Calculated properties

formula  symmetry  system  functional  result
tetragonal Ti$_{3}$TaRu$_{2}$  #123  -  r²SCAN  cell parameter a 3.070 angstrom; unit cell dimension c 9.804 angstrom
monoclinic Rb$_{2}$CdZn$_{2}$O$_{4}$  #12  -  HSE06  cell parameter a 14.03 angstrom; b-axis lattice constant 3.400 angstrom; unit cell dimension c 6.444 angstrom; density 5.399 g/cc; mean nearest-neighbour (NN) spacing 2.217 angstrom; ∠(a, c) of the conventional cell 106.9 degrees
orthorhombic MgHfZrIn  #47  -  MS0  electronic DOS in a window of about ±0.4 eV centered on the Fermi energy 0.779 states/eV per atom
cubic V$_{3}$W  #225  $\mathrm{v_{V}}^{0}$ center (next to 4 V and 4 W), supercell of 32 atoms  HSE06  electronic DOS in a window of about ±0.4 eV centered on the Fermi energy 1.001 states/eV per atom